r2SCAN+rVV10 run on (101) surface of α-cristobalite SiO2 with 4.9 Q³ silanols per nm², reaction O-AlEt2* + NH2 → O-AlEt(CH2CH2)* + NH3 (hydrogen abstraction by a radical; following O-H* + AlEt3 → O-AlEt2* + C2H6; the grafted Al is bonded to one O and one OH of the surface), in-plane supercell area of 1.63 nm² finished: calculated thin-slab band gap with surface states for the starting surface = 4.27 eV, calculated E_LUMO − E_HOMO of the thin slab in the TS configuration (surface states counted) = 1.76 eV, calculated thin-slab band gap with surface states for the product surface after any gaseous product has desorbed = 2.16 eV
HSE06-D3(BJ)//r2SCAN+rVV10 run on (110)-oriented silicon in which every top surface atom carries one H atom, etch step (*Si)SiF3 + HF(g) + H2O(g) → *SiH + H2O(g) + SiF4(g) (HF breaking the last Si-Si back bond, with H2O as the proton's relay; once the site has reacted with 2 HF), simulation cell of 1.25 nm² (remark: its k-points omit Γ, so the gap may be too wide; may include the relief of strain in an etched pit) finished: calculated electronic band gap of the thin slab model at the end of the step, including surface states, with any evolved gas removed = 2.55 eV, vacuum-referenced energy of the slab's highest occupied state after reaction and desorption of any volatile product = -5.59 eV, position of the slab's lowest empty electronic level after the step and loss of any gaseous product (vacuum level set to zero) = -3.03 eV